{"formula": "α-cristobalite SiO2(101) surface with 4.9 NH2/nm²", "case": "reaction N-H* + MgCp2 → N-Mg(C5H5)* + CpH (first ligand exchange), slab area 1.63 nm² per cell", "xc": "transition-state theory on r2SCAN+rVV10", "remark": "this method missed its lab check on barriers; the surface is metastable, as it has a lower form", "base-10 logarithm of the forward reaction rate constant (s⁻¹) from the adsorbed complex at 100 °C": 2.6, "base-10 logarithm of the forward reaction rate constant (s⁻¹) from the adsorbed complex at 200 °C": 4.8, "base-10 logarithm of the forward reaction rate constant (s⁻¹) from the adsorbed complex at 300 °C": 6.2, "base-10 logarithm of the forward reaction rate constant (s⁻¹) from the adsorbed complex at 400 °C": 7.2}
{"formula": "β-Si3N4(0001) with mixed NH2 (6.0 per nm²) and NH (6.0 per nm²) termination", "case": "reaction N-H* + Mn(EtCp)2 → N-Mn(EtCp)* + EtCpH (first ligand exchange), periodic surface cell, 1.50 nm²", "xc": "transition-state theory on rev-vdW-DF2//r2SCAN+rVV10", "remark": "r2SCAN+rVV10 missed its lab check on barriers; a higher saddle may lie on the way; a spin crossing wasn't calculated", "log10 of the surface reaction rate constant in s⁻¹, starting from the adsorbed state, at 100 °C": -15.2, "log10 of the surface reaction rate constant in s⁻¹, starting from the adsorbed state, at 200 °C": -9.1, "log10 of the surface reaction rate constant in s⁻¹, starting from the adsorbed state, at 300 °C": -5.1, "log10 of the surface reaction rate constant in s⁻¹, starting from the adsorbed state, at 400 °C": -2.3}